Simulation summary

Rh(EtCp)(CO)2/purge/O2/purge/H2/purge sequence for thermal ALD of Rh on Rh(111), doses: 10 Pa for 2 s then 100 Pa for 10 s then 100 Pa for 10 s, with 5 s purges; a mean-field microkinetic model on optB88-vdW//rev-vdW-DF2 (worse than guessing on published processes) (remark: this model missed its lab check; the model has no sink for the precursor's carbon, so any that stays limits growth; self-limited growth; not yet steady); net Rh atom uptake per ALD cycle at 100 °C 0.18 atoms/nm²